formula & symmetry & case & theory & remark & result \\
\hline
TiVCrMn & P4mm & (110) surface plane, 10.2 Å thick film & HSE12s & - & vacuum work function 4.81 eV \\
CaAu2AgAl2 & P-3m1 & - & PBEsol & - & volume 19.1 Å3/atom \\
RuAl2 & Fddd & Na substituting for Al, 25% Na & optB88-vdW & - & computed ε(lowest unoccupied) − ε(highest occupied) 0.000 eV \\
TiV2WN2 & Imm2 & (010) surface plane, 4.2 Å thick film & r2SCAN+SOC & doubtful: it includes the strain energy of another functional's geometry & surface energy per unit area 1.99 J/m^2 \\